compound; space group; case; theory; formation energy [eV/atom]; experiment
LiNb2O4; No. 164; -; r2SCAN; -2.53; -
LaPt2CuGe; No. 129; -; PBE; -0.78; -
NaH2PO4; Fdd2; -; r2SCAN; -1.92; NaH2PO4 (P21/c): formation enthalpy -1536.8 kJ/mol (298 K)
Y2H4Te; No. 164; -; r2SCANh; -0.83; -
Mn2PdPt; No. 123; -; PBE; -0.38; -
Ag2BaTe2; No. 139; no spin; r2SCAN+rVV10; -0.89; -
Ca2MgSi2O7; No. 14; -; r2SCAN; -3.22; Ca2MgSi2O7 (akermanite, P-421m): formation enthalpy -3865.6 kJ/mol (298 K, calorimetry)
CeMnNi4; No. 216; -; r2SCAN; -0.31; -